DFT results

cubic VPbO3, spins alternating (110) planes; DFT-r2SCAN; magnetization M 0.00 μB per atom
D022 Pd3V, on the lattice of TaPd3; DFT-PBEsol; magnetization M 0.16 μB per atom
Ni3Pt2Fe3 [Pmmm, #47]; DFT-PBE; magnetization M 1.43 μB per atom
alpha-VNaO2; DFT-PBEsol (remark: not the ground state); magnetization M 0.50 μB per atom
molybdenum iron boride (Mo2FeB2) [P4/mbm, #127]; PBEsol+SOC; magnetization M 0.35 μB per atom
VWO4 [P2/m, #10], +1.5% uniaxial strain along [001]; DFT-PBE; magnetization M 0.00 μB per atom
Na4Mn4PAs3 [P4mm], -0.8% biaxial strain in the (100) plane; DFT-PBEsol; magnetization M 0.00 μB per atom
Ga3V [Pm-3n, #223]; rSCAN (remark: not the ground state); magnetization M 0.73 μB per atom